Relaxed structures from a DFT study of Ge on Hf's site near the interface of amorphous HfO2 on amorphous InGaZn4O7

They can include metastable forms and reference structures, such as a clean host or a free molecule. Learned potentials proposed many of the starting structures, and made any amorphous part.

A periodic cell (Ga22GeHf79In22O314Zn88), relaxed in HSE06:
526
Lattice="11 11 0 -11 11 0 0 0 26.5684" pbc="T T T"
O -6.609 8.612 0.145
O 4.394 8.623 0.114
O -0.036 18.123 0.549
O 2.954 6.488 0.639
O -0.037 7.121 0.553
O 2.949 17.486 0.645
In 1.513 2.523 0.815
In 1.478 13.514 0.844
O -4.227 8.968 0.925
O 6.783 8.968 0.898
O -1.282 9.497 0.897
O -1.273 20.509 0.866
Zn 0.156 10.796 1.044
Zn 0.188 21.791 1.027
Zn -3.657 7.101 1.107
Zn -3.651 18.1 1.102
O -4.833 5.546 1.321
O -4.83 16.549 1.323
O 1.331 4.481 1.433
Zn -8.144 8.375 1.437
Zn 2.86 8.379 1.406
Zn -5.093 12.795 1.426
Zn 5.912 12.782 1.409
O 1.861 9.97 1.478
O -5.831 10.98 1.528
O 5.156 10.973 1.516
O 1.308 15.473 1.463
O -9.148 9.959 1.569
In -3.011 10.507 1.576
In 7.994 10.504 1.566
O -0.108 1.6 1.985
Zn 4.417 6.03 1.957
O -0.132 12.588 2.022
Zn 4.417 17.03 1.962
Zn -0.826 7.92 2.184
Zn -7.674 11.068 2.172
Zn 3.317 11.067 2.164
Zn -0.829 18.927 2.177
O -3.18 12.428 2.296
O 7.835 12.423 2.289
Zn -5.46 9.157 2.512
Zn 5.547 9.151 2.473
O -8.354 12.88 2.45
O 2.624 12.871 2.473
O -5.594 14.231 2.594
O 5.413 14.212 2.592
Ga -1.677 2.355 2.74
O -2.098 4.114 2.68
Zn -4.078 4.36 2.695
O -2.107 15.118 2.692
Zn -4.084 15.373 2.709
O -2.564 7.231 2.783
Ga -1.696 13.358 2.767
O -2.564 18.241 2.78
O -6.758 7.809 2.869
O 4.235 7.823 2.851
Zn 1.48 5.172 3.187
Zn 1.48 16.164 3.213
O 3.459 5.438 3.612
O 7.047 9.95 3.564
O -3.941 9.953 3.58
O 3.463 16.422 3.614
Zn 1 1.845 3.69
O 0.119 6.494 3.663
Zn 0.987 12.847 3.722
In -7.256 14.22 3.733
In 3.743 14.21 3.727
O 0.116 17.484 3.66
O -0.739 9.159 3.934
O -0.731 20.154 3.91
O -6.999 10.568 4.017
O 3.966 10.582 4.022
In -1.953 5.688 4.12
In -1.96 16.702 4.123
O 1.734 3.533 4.413
Zn -2.786 8.643 4.403
Zn 8.218 8.677 4.434
Zn -5.207 11.228 4.402
Zn 5.77 11.216 4.379
O 1.735 14.527 4.44
O -1.021 1.865 4.477
O -1.043 12.874 4.504
O -3.905 4.871 4.619
Ga 3.648 7.082 4.558
O 2.19 8.342 4.599
O -3.913 15.875 4.633
Ga 3.648 18.061 4.575
O 2.197 19.331 4.596
Zn -0.871 10.935 4.73
Zn 10.155 10.928 4.711
Ga 0.403 7.935 4.783
Ga 0.407 18.932 4.765
O -5.979 13.076 5.038
O 5.013 13.069 5.035
O -9.719 11.292 5.065
O 1.265 11.3 5.104
Ga -8.26 10.021 5.162
Ga 2.725 10.029 5.183
Zn -4.637 14.366 5.506
Zn 6.37 14.353 5.479
O -2.721 7.182 5.667
O -5.944 7.381 5.706
O 5.044 7.39 5.701
O -2.734 18.184 5.669
Zn 1.039 4.671 5.904
O -0.964 4.946 5.857
Zn 1.032 15.669 5.919
O -0.969 15.946 5.857
Zn -1.431 3.041 6.074
Zn -4.472 6.134 6.08
O -2.094 10.442 6.141
O 8.893 10.388 6.081
Zn -1.446 14.053 6.1
Zn -4.486 17.14 6.089
O 2.337 6.069 6.316
O 2.357 17.062 6.306
O 6.005 10.842 6.372
O -4.985 10.852 6.393
Ga 1.186 1.328 6.625
O 0.069 7.928 6.583
O 0.064 18.906 6.559
Ga 1.183 12.335 6.662
O 7.772 13.405 6.711
Zn -5.64 8.982 6.761
Zn 5.35 8.982 6.762
Zn -6.325 12.311 6.772
Zn 4.671 12.303 6.765
O -3.242 13.425 6.758
O 0.464 2.972 6.896
O -7.691 9.488 6.87
O 3.288 9.501 6.894
Ga 7.689 11.495 6.908
O 0.45 13.973 6.93
O -5.663 15.505 6.903
O 5.359 15.503 6.884
Ga -3.321 11.517 6.967
In -1.543 6.557 7.319
In -1.554 17.551 7.317
Zn -0.815 20.54 7.348
Zn -0.824 9.561 7.368
O -8.147 12.11 7.36
O 2.854 12.123 7.407
Zn 3.681 5.285 7.489
Zn 3.707 16.288 7.484
Zn 1.979 18.628 7.543
Zn 1.97 7.634 7.572
O 0.096 0.275 7.669
O 0.147 11.264 7.742
O -3.375 5.532 7.988
O -3.398 16.523 7.994
O -4.662 8.345 8.376
O 6.333 8.344 8.373
Ga -8.335 10.439 8.442
In -4.451 14.659 8.444
In 6.575 14.662 8.415
Ga 2.653 10.45 8.479
O -5.783 13.02 8.519
O 5.246 13.014 8.502
Zn 0.603 3.855 8.699
O -0.333 5.559 8.729
O 7.708 11.246 8.714
Zn 0.644 14.872 8.724
O -0.357 16.533 8.723
O -1.604 19.36 8.736
O -1.621 8.39 8.752
O -3.314 11.271 8.777
O 1.455 20.062 8.798
O 2.572 4.136 8.905
O 3.494 6.887 8.88
O 1.473 9.06 8.871
O 2.613 15.133 8.892
O 3.507 17.89 8.878
Zn -7.709 13.346 9.22
Zn 3.33 13.342 9.204
Ga 0.223 0.894 9.411
Zn -6.37 8.368 9.486
Zn 4.626 8.361 9.484
Ga 0.252 11.913 9.471
In -4.259 6.465 9.613
O -6.827 10.252 9.594
O 4.193 10.255 9.598
Zn -5.296 11.534 9.647
Zn 5.767 11.506 9.582
In -4.295 17.457 9.61
O -0.393 2.553 9.747
In 7.733 9.331 9.785
In -3.311 9.354 9.81
O -8.973 11.753 9.752
O 2.056 11.773 9.837
O -0.299 13.583 9.834
O 5.367 15.893 10.021
O -5.677 15.893 10.057
In -0.091 8.925 10.282
O 10.112 10.815 10.339
Zn 8.289 12.356 10.349
In -0.04 19.905 10.28
In 3.279 5.486 10.444
O -0.877 10.864 10.408
Zn -2.787 12.369 10.449
O -3.69 14.126 10.43
O 7.366 14.115 10.371
In 3.328 16.482 10.436
Ga -0.764 16.89 10.447
Ga -0.719 5.895 10.463
O -2.564 6.104 10.88
O -4.929 7.992 10.877
O 6.047 7.975 10.875
O -2.604 17.111 10.867
O 0.506 18.071 11.048
O 0.517 7.112 11.065
O -4.115 10.988 11.117
O 6.935 10.961 11.056
O -6.999 13.102 11.063
O 4.058 13.117 11.053
Zn -5.508 14.335 11.392
Zn 5.59 14.334 11.359
O -2.079 8.862 11.486
In 3.34 11.009 11.535
In -7.774 11.061 11.521
O -2.075 19.845 11.486
Zn -2.549 4.235 11.592
Zn -0.191 2.564 11.731
O -0.543 4.51 11.701
Zn -2.637 15.278 11.651
O -0.635 15.547 11.722
O -9.39 9.7 11.841
Zn -0.273 13.627 11.796
O 1.607 9.842 11.934
O 2.292 4.601 12.101
O 3.703 6.906 12.091
Zn 2.06 7.999 12.116
O 2.275 15.634 12.053
O 3.761 17.864 12.102
Zn 2.097 18.88 12.068
Zn -1.62 10.624 12.239
Zn 9.413 10.614 12.21
O 9.081 12.596 12.194
O -1.966 12.612 12.302
Zn 2.714 13.705 12.381
O 1.12 1.477 12.544
Zn -2.723 7.379 12.531
O -6.359 9.78 12.54
Zn -2.736 18.367 12.527
Zn 2.638 2.666 12.556
Ga -5.84 8.007 12.579
Ga 5.164 7.964 12.582
O 4.725 9.758 12.567
Zn 6.399 10.765 12.908
Zn 0.606 5.484 13.019
Zn -4.715 10.834 12.96
O 1.007 12.87 12.998
Zn 0.542 16.479 13.027
O 5.171 15.054 13.145
O -5.985 14.999 13.208
O 6.51 7.007 13.446
O -2.792 4.094 13.518
Zn 3.484 5.26 13.536
O -4.479 7.067 13.458
Zn -9.981 10.815 13.52
O -7.234 11.996 13.478
O 3.686 11.96 13.47
O 6.482 12.641 13.631
O -2.9 15.117 13.572
Zn 3.515 16.163 13.57
O 1.388 7.205 13.735
Zn 1.031 10.923 13.685
Ga 8.221 13.25 13.727
O 1.413 18.174 13.729
O -1.436 6.667 13.84
O -4.523 12.656 13.838
O -1.442 17.665 13.832
O -0.771 20.949 13.846
O -0.804 10.007 13.871
Ga -2.788 13.284 13.87
Zn -4.472 5.097 13.972
Zn -4.615 16.037 14.096
Zn -0.271 8.155 14.302
O -3.866 9.635 14.287
O 7.191 9.595 14.301
Zn -0.253 19.113 14.324
O 2.98 14.262 14.36
O 2.674 3.092 14.575
Zn -6.983 10.342 14.629
Zn 4.108 10.327 14.619
Hf 4.816 13.276 14.623
O -0.058 15.296 14.614
O 0.133 4.442 14.715
O -6.525 8.325 14.7
O 4.54 8.298 14.73
Hf -6.262 13.273 14.736
O 2.18 9.837 14.904
O -8.946 10.003 14.999
O 9.133 12.342 14.988
Hf 1.178 13.764 15.003
O -1.741 12.517 15.164
O 3.144 5.878 15.337
Hf -1.733 16.272 15.295
Hf -1.694 5.328 15.352
Hf 2.566 7.833 15.359
Hf -2.279 10.347 15.365
Hf 8.804 10.272 15.394
O 3.118 16.82 15.418
Hf 2.585 18.736 15.35
Ge 1.21 3.304 15.517
Hf -4.491 7.855 15.542
Hf 6.548 7.883 15.511
O -3.698 5.887 15.624
O 0.932 11.957 15.657
O -3.73 16.927 15.65
O 4.898 11.742 15.976
O 5.149 14.803 15.992
O -5.813 14.888 15.978
O 0.644 7.981 16.127
O -2.532 8.35 16.088
O -6.235 11.751 16.075
O 0.681 18.886 16.128
O -2.464 19.319 16.128
O -2.663 3.747 16.15
O -2.772 14.761 16.216
O 0.237 2.088 16.291
O -0.764 10.021 16.612
O -3.449 11.463 16.589
O -0.602 21.02 16.617
O 7.749 11.368 16.73
O 1.916 14.383 16.811
Hf 1.294 10.336 16.877
Hf -1.954 2.054 17.017
O 1.953 3.84 17.02
O -5.652 6.591 16.954
O 5.282 6.557 16.992
O -5.104 9.118 17.027
O 5.942 9.109 17.023
Hf -9.604 10.184 17.012
Hf 3.637 5.007 17.114
O -1.169 6.07 17.125
O -8.046 8.765 17.127
Hf 3.463 15.714 17.117
O -1.197 17.003 17.062
O 2.903 8.805 17.165
Hf -2.223 13.069 17.205
Hf -4.316 4.575 17.348
Hf -4.303 15.695 17.397
Hf -0.891 8.073 17.454
Hf -0.813 18.954 17.497
Hf -5.143 11.09 17.696
Hf 5.936 11.115 17.669
O -9.021 11.801 17.913
O -0.72 14.509 18.044
O 1.974 11.732 18.087
O -0.752 3.588 18.204
Hf -6.49 7.928 18.18
Hf 4.501 8.029 18.178
O 7.374 13.732 18.2
O -0.827 12.034 18.3
O -3.704 13.864 18.322
O -0.866 1.013 18.417
O 3.026 17.26 18.366
Hf 0.904 2.399 18.462
O 3.065 6.356 18.482
Hf 0.941 13.337 18.514
O 4.938 15.235 18.475
O -6.037 15.289 18.499
O 0.353 9.401 18.626
O -3.338 5.73 18.68
O -3.282 16.844 18.728
O 0.583 20.193 18.655
O -2.232 8.674 18.923
O 4.701 9.963 18.905
O -6.304 9.912 18.972
O -3.517 11.28 19.049
O -2.131 19.655 18.954
Hf -1.474 5.152 19.233
O 7.357 11.153 19.173
O -5.879 12.523 19.224
O 5.121 12.542 19.21
O 2.318 14.832 19.241
Hf -1.397 16.108 19.178
O 0.185 17.63 19.173
O 2.276 3.792 19.431
O 0.312 6.859 19.363
Hf -1.638 10.626 19.574
Hf 9.258 10.643 19.62
O -5.349 7.458 19.844
O 5.643 7.482 19.827
Hf -6.802 14.286 20.089
Hf 4.182 14.256 20.094
Hf 1.813 16.692 20.092
Hf 1.81 5.668 20.187
Hf 7.17 13.011 20.234
Hf 7.685 7.704 20.302
Hf -3.339 7.774 20.345
Hf -3.781 13.004 20.332
O -2.423 3.672 20.406
Hf 1.056 8.773 20.383
O -2.337 14.63 20.388
O 0.556 2.041 20.497
Hf 4.369 10.994 20.547
O 0.634 12.996 20.507
Hf 1.149 19.928 20.526
O 2.402 10.31 20.581
O -8.61 10.478 20.572
Hf -6.62 11.024 20.575
O 2.71 18.596 20.674
O -0.132 4.723 20.814
O 2.666 7.57 20.834
O -0.059 15.656 20.767
O -2.01 12.128 20.853
O 8.898 12.161 20.882
O -2.071 6.442 20.956
O -2.036 17.389 20.95
O -0.181 21.392 21.043
O -0.134 10.331 21.054
O -5.082 14.436 21.12
O 5.893 14.418 21.113
O -7.616 12.742 21.185
O 3.327 12.679 21.155
O 3.574 16.021 21.195
O 3.609 5.037 21.268
O -2.653 9.531 21.298
O 8.33 9.521 21.319
O -4.834 11.545 21.462
O 6.118 11.578 21.479
Hf -1.061 2.772 21.579
Hf -0.975 13.741 21.574
Hf 4.703 7.346 21.679
Hf -6.307 7.386 21.681
O 4.735 9.439 21.843
Hf 1.584 11.719 21.834
Hf -9.417 11.905 21.835
O -6.3 9.462 21.886
O -0.052 18.963 22.049
O -0.04 7.957 22.064
O -4.309 8.019 22.196
O 6.715 7.981 22.163
O 1.396 16.923 22.314
O 1.396 5.861 22.368
Hf -0.815 5.918 22.506
Hf -0.796 16.883 22.474
O -5.236 5.899 22.645
O 5.787 5.887 22.668
Hf 6.586 10.055 22.701
O -3.142 13.529 22.686
O 7.887 13.573 22.741
Hf -4.431 10.066 22.755
O 1.696 3.127 22.889
O -9.414 9.68 22.919
Hf -1.095 9.858 22.871
O -0.151 12.156 22.944
Hf -1.109 20.875 22.861
O -0.161 1.154 22.983
O 1.564 9.728 23.013
O 1.745 14.249 22.96
Hf -4.453 15.062 22.986
Hf 6.542 15.07 22.974
Hf 2.955 15.683 23.141
O -0.709 3.942 23.239
Hf 2.907 4.577 23.162
O -0.694 14.931 23.213
O 3.627 7.334 23.393
Hf 1.596 7.693 23.409
O 3.569 18.262 23.358
O -2.727 5.495 23.458
O -2.707 16.482 23.467
Hf 1.529 18.681 23.456
O -2.714 10.87 23.573
O 8.285 10.89 23.573
O -6.38 14.466 23.631
O 4.621 14.493 23.632
O -8.514 11.925 23.725
O -2.137 8.245 23.777
O 2.373 11.979 23.773
O -2.147 19.272 23.793
Hf -3.894 7.087 24.11
Hf -3.881 18.088 24.094
O -5.269 11.584 24.244
O 5.73 11.609 24.25
Hf 0.468 2.489 24.511
O -0.002 6.739 24.48
O -4.95 8.895 24.525
O 6.075 8.909 24.495
Hf 0.543 13.476 24.488
O -0.035 17.723 24.485
Hf -3.222 12.503 24.66
Hf 7.745 12.512 24.657
O -0.193 20.672 24.736
O 2.489 5.663 24.838
O -0.25 9.711 24.779
Zn -1.894 4.151 24.922
Hf -9.148 10.438 24.924
Hf -6.92 12.858 24.856
Hf 4.055 12.884 24.85
Zn -1.861 15.141 24.905
O 2.451 16.691 24.855
Hf 1.831 10.427 24.998
O -3.822 14.56 24.983
O 7.163 14.589 24.991
O -1.448 13.095 25.119
O -1.477 2.104 25.17
O 2.182 19.442 25.241
O -5.404 6.13 25.259
O 5.619 6.127 25.268
O 2.138 8.404 25.252
O 2.376 2.919 25.51
Hf -7.094 7.17 25.47
Hf 3.927 7.162 25.463
Hf -1.128 8.099 25.644
O 2.391 13.914 25.583
Hf -1.143 19.105 25.647
O -0.029 4.133 25.746
O 3.66 11.025 25.748
O -0.015 15.107 25.744
O -7.345 11.023 25.783
O -2.801 7.017 25.915
O -2.794 18.005 25.913
O 0.849 0.882 26.016
Hf -5.447 10.18 26.092
Hf 5.56 10.191 26.054
O 0.83 11.891 26.051
O -3.719 11.388 26.321
O 7.27 11.4 26.329
Zn -5.093 15.402 26.268
Zn 5.888 15.403 26.27
Hf 1.104 5.663 26.377
O -5.915 13.611 26.391
O 5.085 13.605 26.381
Hf 1.09 16.639 26.403
